{"formula": "orthorhombic IrRuO₄", "sg": "Cmmm, #65", "case": "(1,1) superlattice", "xc": "DFT (r2SCAN)", "average distance between Ir and its 6 nearest neighbours [Å]": 1.978}